We ran r2SCAN+rVV10 on Ge4SSe3 [P21/m] (remark: without LO-TO splitting) and found that its highest Γ-point phonon frequency is 303 cm^-1. We ran r2SCAN+D4 on the In_Al defect (5-fold site) in BaAl4 [I4/mmm, #139] (-1.5% biaxial strain in the (001) plane, 1/20 doping) (remark: doubtful: it includes the strain energy of another functional's geometry) and found that its substitution energy is -0.1 eV. When the Ni_Cu defect in infinite-layer SrCuO2 [P4/mmm, #123] (1-in-8 replacement) is calculated with HSE06 hybrid DFT (remark: doubtful), the total magnetization of the cell is 1 Bohr magnetons. We ran HISS on the (001) surface of HfCoGe [Pnma, #62] (film 10.7 angstroms in thickness) and found that its work function is 3.6 eV.